According to DFT (r2SCAN), RuIrP [P4/nmm] has a formation energy of -0.42 eV/atom. According to DFT (r2SCAN), PrOs4B4 [P4_2/n] has a formation energy of -0.42 eV/atom. At the optB86b-vdW level, TlInF6 [R-3] shows a formation energy of -2.21 eV/atom. According to DFT (r2SCAN), ScWN3 [R-3] has a formation energy of -1.10 eV/atom. At the DFT-PBE level, AcPt3Al2 [P6/mmm] shows a formation energy of -1.07 eV/atom. At the rev-vdW-DF2 level, Ti2CCl2 [R-3m] shows a formation energy of -1.55 eV/atom. According to DFT (r2SCAN), antiperovskite SrPt3P has a formation energy of -0.94 eV/atom. At the DFT (r2SCAN) level, LaPoI [P2_1/c] shows a formation energy of -1.64 eV/atom. At the r2SCAN+rVV10 level, La5Sb3Br [P6_3/mcm] shows a formation energy of -1.46 eV/atom. According to DFT (r2SCAN), TiNbPd8 [R-3m] has a formation energy of -0.46 eV/atom. At the DFT-PBE level, CsBa4Au5 [Cmcm] shows a formation energy of -0.66 eV/atom. At the r2SCAN+rVV10 level, Pd3ThSe4 [Pm-3n] shows a formation energy of -0.94 eV/atom. According to DFT (r2SCAN), U2O2TeS [P4mm] has a formation energy of -2.60 eV/atom. According to DFT (LDA), DyCu2Si2 [I4/mmm] has a formation energy of -0.67 eV/atom. According to DFT (r2SCAN), Tb2Ni2B2C2H [Pm] (no spin) has a formation energy of -0.51 eV/atom. At the DFT (r2SCAN) level, Ni9Sb4As6 [P2_1/m] shows a formation energy of -0.24 eV/atom. At the r2SCAN+rVV10 level, Ca4Rh3H12 [Im-3m] shows a formation energy of -0.68 eV/atom. At the DFT (r2SCAN) level, SrTbAl4 [Pmma] shows a formation energy of -0.42 eV/atom. According to HSE06+D3, MgGa2Se4 [R-3m] has a formation energy of -0.92 eV/atom. According to DFT (r2SCAN), LiAgO2 [P4/mbm] has a formation energy of -0.81 eV/atom. At the DFT (r2SCAN) level, Tl2SrTa2O7 [I4/mmm] shows a formation energy of -2.66 eV/atom. According to DFT (r2SCAN), BeZnAl6As8 [F-43m] has a formation energy of -0.44 eV/atom. At the DFT (r2SCAN) level, La2Pt2In [P4/mbm] shows a formation energy of -1.16 eV/atom. At the HSE06+D3 level, TiBrCl [P-3m1] (no spin) shows a formation energy of -1.47 eV/atom.